[optB86b-vdW on r2SCAN geometries] TiC (Fm-3m), Ag diffusion via vacancies, Ti-site substitutional–vacancy pair, vacancy also on the Ti site (remark: not checked against measurements; a lower path may be missing; activation energies built on it missed their lab check): activation energy for migration in three dimensions = 5.98 eV, highest saddle-point energy for solute jumps, relative to the most stable solute–vacancy pair = 5.98 eV
[r²SCAN] V_Rh on the Rh–Si-terminated B20 RhSi(100) surface, without reconstruction, thermodynamically most stable termination (remark: this method missed its lab check on pure metals' adatoms): energy barrier to surface migration in the faster of two mutually perpendicular directions = 2.12 eV, activation energy of diffusion, formation plus migration (along the faster of two perpendicular surface axes, stoichiometric crystal at 300 °C) = 3.22 eV, migration barrier E_m along the slower of two orthogonal in-plane axes = 2.26 eV, activation energy of diffusion, formation plus migration (along the slower of two perpendicular surface axes, stoichiometric crystal at 300 °C) = 3.35 eV
[HSE06] ordered Hf0.5Zr0.5O2 (Pc), interstitial Ti (Ti_i) diffusion, an ordered alloy, path: the lowest for long-range travel along one line, charge +2 (remark: depends on the cell's size; a change of spin could lower the barrier; not checked against measurements): diffusion barrier = 2.93 eV
[r²SCAN] diffusion of the Al interstitial or interstitialcy along the Σ5 (310)[001] symmetric tilt grain boundary in diamond-cubic Si, net charge +1 e (remark: not checked against measurements; no finite-size charge correction): barrier height for diffusive migration along [001] = 0.50 eV
[PBEsol] zinc-blende Si0.5Ge0.5, interstitial B (B_i) diffusion, an ordered alloy, path: the lowest for long-range travel, charge +1 (remark: not checked against measurements): diffusion barrier = 0.47 eV
[r²SCAN] Ir vacancy migration along the Σ3 [1-10](111) symmetric tilt GB of IrAl (CsCl structure) (remark: not checked against measurements): barrier height for diffusive migration along [1-10] = 2.00 eV, barrier height for diffusive migration along [11-2] = 2.00 eV, lowest activation energy for migration along the boundary minus that in the bulk = -2.77 eV, migration barrier in the easiest direction minus the bulk's, plus the segregation energy = -1.55 eV
[r²SCAN] CoSi2 (Fm-3m), vacancy-mediated Si self-diffusion, native-atom diffusion, not impurity diffusion (remark: not checked against measurements; an upper bound; activation energies built on it missed their lab check): activation energy for migration in three dimensions = 1.93 eV
[optB86b-vdW on r2SCAN geometries] TaN (P-6m2), Ru migration by the interstitial mechanism (remark: not checked against measurements): E_m in the (001) plane = 1.98 eV, upper bound on the 3D migration barrier = 3.42 eV, transition-state solution energy of Ru, highest saddle, vs. elemental bulk Ru = 13.23 eV
[r²SCAN] TiSi2 (Fddd), Sn migration by the interstitial mechanism, axes a < b < c (remark: not checked against measurements): energy barrier for migration parallel to [10-1] = 1.74 eV, activation energy for migration in three dimensions = 1.89 eV, transition-state solution energy of Sn, highest saddle, vs. elemental bulk Sn = 5.29 eV, true interstitial energy above the ground-state configuration on a host lattice site = 3.22 eV, interstitial migration energy E_m along a path that never takes a substitutional site = 2.32 eV
[RPBE on r2SCAN geometries] ZrB2 (P6/mmm), interstitial W (W_i) diffusion (remark: not checked against measurements; a lower path may be missing): E_m in the (001) plane = 2.25 eV, upper bound on the 3D migration barrier = 2.51 eV, interstitial migration energy E_m along a path that never takes a substitutional site = 2.06 eV
[RPBE on r2SCAN geometries] TaC (Fm-3m), interstitial Al (Al_i) diffusion (remark: not checked against measurements): activation energy for migration in three dimensions = 2.36 eV, transition-state solution energy of Al, highest saddle, vs. elemental bulk Al = 10.35 eV
[PBEsol on r2SCAN geometries] ZrN (Fm-3m), Mo diffusion via vacancies, Zr-site substitutional–vacancy pair, vacancy also on the Zr site (remark: not checked against measurements; activation energies built on it missed their lab check): activation energy for migration in three dimensions = 4.12 eV, highest saddle-point energy for solute jumps, relative to the most stable solute–vacancy pair = 4.12 eV
[PBEsol] Al3Zr (I4/mmm), Zr_i center, D0_23 structure (remark: the same calculation in r2SCAN missed its lab check on diffusion in compounds; its lowest form is Zr on Al's site plus Al interstitial): migration barrier in the basal plane = 1.67 eV, activation energy for diffusion in the basal plane (formation + migration), stoichiometric crystal at 300 °C = 5.43 eV, activated-state energy for defect transport parallel to the basal plane, measured from the unreconstructed structure = 1.49 eV
[r²SCAN] diffusion of the Ni self-interstitial along the coincidence interface of Si-terminated NiSi2(111) with Ta-terminated WC-type TaN(0001), matched at 7:12 surface cells, rotated by 10.9°, TaN strained by -1% and -1% (remark: this method missed its lab check; an idealized interface; a path might leave an antisite behind): barrier height for diffusive migration along [-101] = 1.58 eV, barrier height for diffusive migration along [1-21] = 1.58 eV, lowest activation energy for migration along the boundary minus that in the bulk = -0.11 eV, migration barrier in the easiest direction minus the bulk's, plus the segregation energy = -1.91 eV
[HSE06 on r2SCAN geometries] NbN (P-6m2), Cu diffusion via vacancies, Nb-site substitutional–vacancy pair, vacancy also on the Nb site (remark: not checked against measurements; a hybrid on so coarse a k-mesh is unreliable in a metal; activation energies built on it missed their lab check): E_m in the (001) plane = 2.21 eV
[RPBE on r2SCAN geometries] WC (P-6m2), Mn migration by the interstitial mechanism (remark: not checked against measurements): E_m in the (001) plane = 2.90 eV, upper bound on the 3D migration barrier = 4.19 eV, transition-state solution energy of Mn, highest saddle, vs. elemental bulk Mn = 9.36 eV
[HSE06] β-Ga2O3, interstitial Ni (Ni_i) diffusion, path: the lowest for long-range travel along one line, charge +2 (remark: not checked against measurements): diffusion barrier = 0.63 eV
[RPBE] diffusion of the Al vacancy along the Σ3 (111)[1-10] symmetric tilt grain boundary in CsCl-type NiAl (remark: not checked against measurements): barrier height for diffusive migration along [1-10] = 1.46 eV, barrier height for diffusive migration along [11-2] = 1.46 eV, lowest activation energy for migration along the boundary minus that in the bulk = -0.19 eV, migration barrier in the easiest direction minus the bulk's, plus the segregation energy = -0.36 eV
[PBEsol] Rh2Si (Pnma), Rh-Si divacancy (remark: the same calculation in r2SCAN missed its lab check on diffusion in compounds; a lower path may exist): migration barrier along the a axis = 1.27 eV, total activation enthalpy of diffusion along [100], ΔH_f + ΔH_m, at stoichiometry and 300 °C = 4.41 eV, migration energy E_m (∥ b) = 1.13 eV, activation energy for diffusion along b (formation + migration), stoichiometric crystal at 300 °C = 4.28 eV, migration energy along b, referenced to the lowest-energy metastable state on the migration path = 1.09 eV, migration barrier along c = 1.27 eV
[RPBE on r2SCAN geometries] Ta2AlC (P63/mmc), Al migration by the vacancy mechanism, self-diffusion (remark: not checked against measurements; activation energies built on it missed their lab check): E_m in the (001) plane = 0.64 eV
[PBEsol] isolated surface vacancy on fcc-Rh(311), bulk-truncated surface (remark: the same calculation in r2SCAN missed its lab check on pure metals' adatoms): E_m∥, migration barrier in the [0-11] direction = 1.35 eV, E_act for diffusion along [0-11] (formation energy + hopping barrier) = 1.87 eV, migration barrier across [0-11] = 1.73 eV, total diffusion barrier perpendicular to [0-11] (formation energy plus migration barrier) = 2.25 eV
[RPBE on r2SCAN geometries] Al3Sc (Pm-3m), Co diffusion via vacancies, Al-site substitutional–vacancy pair, vacancy also on the Al site (remark: not checked against measurements; activation energies built on it missed their lab check): activation energy for migration in three dimensions = 1.29 eV, highest saddle-point energy for solute jumps, relative to the most stable solute–vacancy pair = 1.29 eV
[HSE06] baddeleyite-type HfO2, interstitial Fe (Fe_i) diffusion, path: the lowest for long-range travel within one plane, charge 0 (remark: not checked against measurements): diffusion barrier = 2.49 eV, activation volume for migration (positive when the barrier increases with pressure) = 7.3 Å³
[RPBE] the Si adatom on Si-terminated C49 HfSi2(021), ideal cut (remark: the same calculation in r2SCAN missed its lab check on pure metals' adatoms; another, rearranged cut of this plane is lower; this ideal face wouldn't be stable in equilibrium): E_m∥, migration barrier in the [100] direction = 0.31 eV, saddle-point energy for migration along [100] relative to the path's lowest metastable state = 0.07 eV
[HSE06] c-In2O3, diffusion of the Ca_In-V_In complex, path: the lowest for long-range travel, charge -4 (remark: the pair may not be bound; not checked against measurements): diffusion barrier = 2.18 eV
[PBEsol] Cu vacancy on the Al/Cu-terminated (001) surface of C2/m CuAl, most stable ideal bulk termination, β = 125° cell setting (remark: the same calculation in r2SCAN missed its lab check on pure metals' adatoms): E_m∥, migration barrier in the [0-10] direction = 0.74 eV, sum of formation and migration energies for diffusion along [0-10], stoichiometric composition at 300 °C = 0.90 eV
[r²SCAN] hexagonal close-packed Ru, diffusion of the Mn_Ru-V_Ru complex, path: the lowest for long-range travel: diffusion barrier = 2.21 eV
[r²SCAN] cubic Sc2O3 (Ia-3), interstitial Na (Na_i) diffusion, path: the lowest for long-range travel, charge +1 (remark: not checked against measurements): diffusion barrier = 1.57 eV, activation volume for migration (positive when the barrier increases with pressure) = 5.2 Å³, minimum ∂E_m/∂ε_biax over orientations, (001) plane, tensile strain positive = -117 meV/%, rate of change of the diffusion barrier with equibiaxial tensile strain in the (001) plane, highest value over orientations = -17 meV/%, (∂E_m/∂ε)_min over orientations, uniaxial stress along [110], tension positive = -100 meV/%, max. dE_m/dε over orientations (uniaxial stress ∥ [110], tensile ε > 0) = 29 meV/%
[PBEsol] HfSiO4 (I41/amd), interstitial Ga (Ga_i) diffusion, path: the lowest for long-range travel along one line, charge +1 (remark: not checked against measurements): diffusion barrier = 0.06 eV, activation volume for migration (positive when the barrier increases with pressure) = 1.1 Å³, ∂E_m/∂ε_biax in the (001) plane, tensile strain positive = -34 meV/%, change in migration barrier per unit tensile strain, uniaxial stress along [100] = -16 meV/%
[RPBE] Al3Hf (I4/mmm), Al_i center, D0_22 structure (remark: the same calculation in r2SCAN missed its lab check on diffusion in compounds): migration barrier in the basal plane = 1.04 eV, activation energy for diffusion in the basal plane (formation + migration), stoichiometric crystal at 300 °C = 2.02 eV, migration barrier along c = 1.27 eV, Q∥c (formation plus migration), stoichiometric crystal at 300 °C = 2.25 eV
[RPBE] Al3Ni (Pnma), Al on Ni's site paired with one Ni vacancy (remark: the same calculation in r2SCAN missed its lab check on diffusion in compounds; a lower path may exist): migration barrier along the a axis = 2.56 eV, total activation enthalpy of diffusion along [100], ΔH_f + ΔH_m, at stoichiometry and 300 °C = 4.92 eV, migration energy E_m (∥ b) = 2.03 eV, activation energy for diffusion along b (formation + migration), stoichiometric crystal at 300 °C = 4.39 eV, migration barrier along c = 2.56 eV, Q∥c (formation plus migration), stoichiometric crystal at 300 °C = 4.92 eV
[RPBE] migration of the Al self-interstitial along the Σ5 (310)[001] STGB in CsCl-type RuAl (remark: not checked against measurements; may depend on the cell's width): barrier height for diffusive migration along [1-30] = 2.78 eV